Within r2SCAN meta-GGA, AgAuSn$_{2}$ [R3m] is found to have an average QTAIM charge of Ag of -0.10 e, an average QTAIM charge of Au of -0.85 e and an average QTAIM charge of Sn of 0.47 e.

YMg$_{2}$Pd$_{2}$ [I4/mmm] was studied in r2SCAN meta-GGA, where its Im ε$_{inter}$ at ħω = 0.5 eV equals 77, its Im ε$_{inter}$ at ħω = 0.75 eV equals 70, its Im ε$_{inter}$ at ħω = 1 eV equals 31, its Im ε$_{inter}$ at ħω = 1.25 eV equals 19, its Im ε$_{inter}$ at ħω = 1.5 eV equals 18 and its Im ε$_{inter}$ at ħω = 2 eV equals 7.6.

Cr$_{5}$GeB$_{2}$ [I4/mcm] was studied in r2SCAN meta-GGA, where its DOS at the Fermi level equals 0.28 per eV per atom.

CaRuO$_{4}$F [C2/m] was studied in r2SCAN meta-GGA, where its net magnetization equals 0.00 Bohr magnetons per atom.